Simulation summary

[DFT (PBEsol)] Ba2YS3, film, in (10-10) orientation,, with a thickness of about 14 Å, orientation given in the ordered crystal's own axes: density of states N(E) averaged over approximately EF ± 0.2 eV = 0.324 states/eV per atom